Computed values

NbOS (Cmmm, orthorhombic) (3 GPa) was studied in PET-OMAD-S (machine-learned potential), where its atomic volume equals 14.9 Å³ per atom.

Y2AgGa (P4/mmm, tetragonal) (1.5 GPa) was studied in WC, where its calculated VBM–CBM gap equals 0.00 eV.

Within PET-OMat-S (machine-learned potential), Ru2NiSi6 (P-3m1, trigonal) is found to have an atomic volume of 14.7 Å³ per atom.

Within r2SCAN, Pt3Zn3SnSb (Pmm2, orthorhombic) (remark: doubtful: it includes the strain energy of another functional's geometry) is found to have a formation energy of -0.23 eV per atom.

stishovite (silica) was studied in PBEsol, where its harmonic average of the effective mass of holes over crystal directions equals 1.240 m₀.

Na2Zn2O3 (P43212, tetragonal) ((100) biaxial strain, ε = +2%) was studied in PBEsol, where its harmonic average of the effective mass of holes over crystal directions equals 0.802 m₀, its E_strain equals 3.203 meV atom⁻¹ and its direction-averaged in-plane stress σip (positive for tension) equals 2.090 GPa.

SrTiPt2Ga2 (Imm2, orthorhombic) was studied in PBE, where its atomic volume equals 20.1 Å³ per atom.

Within r2SCAN, Mn5FeGe2 (Amm2) is found to have a unit-cell parameter a of 4.368 angstrom, a b-axis lattice constant of 5.523 angstrom, a unit cell dimension c of 9.259 angstrom, a mass density of 7.074 g/cm^3 and an avg. NN distance rNN of 2.664 angstrom.